Computed values

## rutile TiO2 (space group P4_2/mnm, no. 136), cobalt-on-titanium substitution (CoTi), net spin 4 μB at charge -1 and 3 μB at charge -2
r2SCAN results
remark: the spin is unsure; a lower electronic state was found; depends on the cell's size; such values missed their lab check
emission linewidth at 0 K for electron capture by the -1 charge state: 0.47 eV

## hexagonal GaN, zinc-on-gallium substitution next to a cadmium-on-gallium substitution (ZnGa–CdGa), charge 0, spin 1, about C1 symmetry, nucleus: N with 3 Ga at 1.94 to 1.95 Å and 1 Cd at 2.23 Å, 3.57 Å from the atom with the most spin
HSE06 results
atomic p spin population ρp (PAW sphere): 0.340 electrons

## TaN (space group Fm-3m, no. 225), free-standing 0.42 nm diameter [110] nanowire, 4 atoms per repeat, as Ta2N2
RPBE on rescaled r²SCAN geometries results
remark: another spin state competes
largest local magnetic moment on any atom: 0.33 μ_B
algebraically smallest magnetic moment on any atom (largest moment defined as positive): 0.01 μ_B
Σμ_i over all atoms in the 4-atom cell: 0.68 μ_B

## Si(111) surface with every top-layer Si capped by one OH, after 5.2 OH per nm² are exchanged for Cl, 1.15 nm² cell
RPBE//r²SCAN+rVV10 results
remark: r2SCAN+rVV10 missed its lab check on level shifts
vacuum level shift relative to the unmodified surface, referenced to the electrostatic potential deep in the slab: 1.05 eV

## ZrSiO4 (space group I4_1/amd, no. 141), hydrogen interstitial defect next to a lanthanum-on-zirconium substitution (H_{i}–La_{Zr}), charge -1, spin 1/2, about C1 symmetry, nucleus: Zr with 8 O at 2.15 to 2.36 Å, with the most spin
PBEsol on HSE06 geometries results
remark: not checked against measurements; this charge is never the stable one
⁹¹Zr quadrupole coupling constant CQ: -38.0 MHz

## orthorhombic Hf0.5Zr0.5O2(100) on amorphous Al2O3, O atom (bonded to 2 Al at 1.85 to 1.94 Å, 1 Hf at 2.32 Å and 1 Zr at 2.34 Å; 2.4 Å from the defect's centre; 0.3 Å into the amorphous Al2O3 from the interface) at an O vacancy (charge -1; spin moment 1 μB; at the interface) in a stack
HSE06 results
remark: one small model of the interface; the alloy is an ordered stand-in
q_IAO(O) in the ground state: -0.85 e

## H_ad on the Si-terminated Mo3Si(110) slab already carrying 4.4 Cl adatoms per nm², 1.35 nm² cell
rev-vdW-DF2 results
remark: this method missed its lab check on clean surfaces
energy of formation from H2(g): -0.21 eV
ΔE_ads relative to the clean surface (positive = weaker adsorption): -0.12 eV

## fully passivated Ge(100)-2×1 with one SH on each dimer atom along one side of the row and one H on each along the other, band of the Ge-S stretch of SH bonded to Ge (2 modes per cell) at the reacting site before the step S-H* + HfCl4 → S-HfCl3* + HCl, 1.3 nm² cell
PBEsol results
average interatomic distance in the bonds that stretch: 2.255 Å

## wurtzite AlN (space group P6_3mc, no. 186), calcium-on-aluminum substitution next to a carbon-on-nitrogen substitution (CaAl–CN), charge -1, spin 1/2, about C3v symmetry, nucleus: Al with 4 N at 1.90 to 1.93 Å, 2.67 Å from the atom with the most spin
DD-PBE0 on HSE06 geometries results
remark: the isotropic part lacks core polarization
isotropic hyperfine parameter a for ²⁷Al: -12.2 MHz
axial part b of the aluminum-27 hyperfine interaction (A∥ = A_iso + 2b): 1.05 MHz

## GaAs (space group F-43m), Ti on Ga's site at the Ga core of the Lomer edge dislocation, Burgers vector 1/2⟨110⟩, line along ⟨110⟩, glide plane (001), core structure: 5/7 ring, one defect per 16.0 Å of line
HSE06 on r²SCAN geometries results
remark: the same calculation in r2SCAN missed its lab check in Si; may be much too strong, as the cell's other dislocations add to the shear; the crystal between the cell's cores is strongly sheared
defect–dislocation binding energy at EF = EV + 0.28 eV, positive for attraction: 0.72 eV
defect–dislocation binding energy at EF = EV + 0.69 eV, positive for attraction: 0.53 eV

## Si-H cleavage by OH⁻(aq) in SiH(SiH3)(OH)-H (cluster model for Si), 3 further explicit waters, etchant at 1 mol/L, associative path
ωB97M-V/SMD//B3LYP-D4 results
remark: this method missed its lab check
electronic energy ΔE of the product complex referenced to the free reactants: -128.8 kJ/mol

## Ge_i in amorphous Ru50Zr50, relaxed from the largest voids, mean over sites
PBEsol on r²SCAN geometries results
remark: the same calculation in r2SCAN missed its lab check; a learned potential made the glass; single hops understate the barrier to diffusion
smallest single-jump activation barrier: 1.17 eV

## one P atom on free-standing monolayer h-BN with a single B vacancy whose 3 rim atoms are replaced by O, where it lands
r²SCAN+rVV10 results
net magnetic moment: 3 μ_B

## zinc blende GaP (space group F-43m, no. 216), antimony-on-gallium substitution (SbGa), net spin 0 μB at charge 0 and 1 μB at charge -1
DD-r²SCAN results
remark: such values missed their lab check
relaxation energy in charge state 0, from the equilibrium geometry of charge state -1: 0.31 eV
Huang–Rhys factor in charge state 0, starting from the geometry of charge state -1: 20
effective vibrational quantum ħΩ at charge 0 along the generalized coordinate Q between charge states 0 and -1: 15 meV
effective vibrational quantum ħΩ at charge -1 along the generalized coordinate Q between charge states 0 and -1: 10 meV
PL band width W(0 K) for hole capture by the -1 state: 0.11 eV

## BN (space group F-43m, no. 216), hydrogen interstitial defect (H_{i}), net spin 0 μB at charge +1 and 1 μB at charge 0
DD-r²SCAN results
remark: from an extrapolated curve; such barriers missed their lab check, and real ones can be far lower
classical barrier for electron capture at charge state +1 (configuration-coordinate diagram): 0.91 eV

## gas-phase dissociative electron attachment e⁻ + InMe2(iBu) → InMe2⁻ + iBu
CCSD(T)//ωB97X-D3(BJ) results
remark: not checked against measurements
0 K thermochemical threshold energy: 1.32 eV

## reaction Ru(EtCp)(dmpd)* + O* → Ru(cyclo[C(CH2CH2)CHCHCHCH])(dmpd)* + OH* on Ru(10-11), dmpd: 2,4-dimethylpentadienyl
harmonic transition-state theory on RPBE//rev-vdW-DF2 results
remark: an adsorbate's ring lies on the surface, and has nearly left its metal
common logarithm of the rate constant of the back reaction in s⁻¹ per site, at 300 °C and unit coverages: -13.2

## Si2N2O (space group Cmc2_1, no. 36), phosphorus-on-silicon substitution next to a boron-on-silicon substitution (PSi–BSi), charge -1, spin 1/2, about C1 symmetry, nucleus: N with 3 Si at 1.71 to 1.75 Å, 3.03 Å from the atom with the most spin
DD-PBE0 on HSE06 geometries results
remark: this charge is never the stable one
¹⁴N Fermi contact hyperfine constant: 17.2 MHz
¹⁴N anisotropic hyperfine constant b (A∥ = a + 2b): 1.51 MHz
¹⁴N quadrupole coupling constant e²qQ/h: -2.38 MHz
Voronoi spin population of the atom: 0.049 electrons

## single cobalt adatom at a close-packed step of Au(100)
PBEsol results
ΔE(terrace → step foot): -0.186 eV

## Ga at the bcc Mo Σ11 (332)[1-10] symmetric tilt boundary, substituting for Mo 0.7 Å from the boundary plane, one solute atom per 0.93 nm²
r2SCAN results
remark: this method missed its lab check
ΔE_seg (bulk Mo substitutional reference, negative = exothermic segregation): -0.56 eV

## ZrN (space group Fm-3m, no. 225), dissolved Be, rich limits set by the pure elements or spontaneous vacancies, ignoring other compounds
RPBE on r²SCAN geometries results
remark: not checked against measurements
equilibrium interstitial diffusion activation energy Q in the Zr-rich limit, measured from its lowest-energy site: 4.21 eV
equilibrium interstitial diffusion activation energy Q in the N-rich limit, measured from its lowest-energy site: 5.34 eV

## Y2Si2O7 in non-crystalline form, reaction Si-O + HF → Si-F + H-O of one molecule with one Si-O bond, at one 1.64 Å bond picked as typical, with the attacked Si bonded to 4 O, and the leaving O to 2 Si at an angle of 134° to the bond
r²SCAN on r²SCAN+rVV10 geometries results
remark: barely checked against measurements; a learned potential made the glass; other bonds change too; probably about 0.2 eV too low, to judge by coupled cluster on molecules; the search is unsure in glasses with a metal; leaves out any barrier to the bond's final parting
energy of the transition state with respect to the separated reactants (free molecule and glass): 1.22 eV

## LaF3 (0001) surface, ligand transfer F* + SiCl3(CH3) → Cl* + SiFCl2(CH3), which hands Cl to a top La atom (originally bonded to 9 F), 1.33 nm² cell
transition-state theory on RPBE//r²SCAN+rVV10 results
remark: r2SCAN+rVV10 missed its lab check on barriers; other bonds change too; this method's largest rise lies between other states
base-10 logarithm of the forward rate per unoccupied site in s⁻¹, from the gas at 1 Torr, 150 °C: -9.7
base-10 logarithm of the forward rate per unoccupied site in s⁻¹, from the gas at 1 Torr, 250 °C: -7.7
base-10 logarithm of the forward rate per unoccupied site in s⁻¹, from the gas at 1 Torr, 350 °C: -6.3

## unsaturated bond on a Si atom bonded to three N atoms, close to the interface of Si3N4 on the polar faces of Al0.25Ga0.75N, 1.0 Å into the amorphous Si3N4 from interface 2, the N face, (000-1), of Al0.25Ga0.75N against Si3N4, total charge 0, reaction: Si-H + H′2 → Si-H′ + HH′
r²SCAN+rVV10 + transition-state theory with a kT/h prefactor results
remark: one path at one site in one model; not checked against measurements
log10(kf/s⁻¹) with zero-point energy correction at 125 °C: -8.0
log10(kf/s⁻¹) with zero-point energy correction at 400 °C: 0.8
common logarithm of the zero-point-corrected back-reaction rate in s⁻¹ at 125 °C: -17.4
common logarithm of the zero-point-corrected back-reaction rate in s⁻¹ at 400 °C: -4.8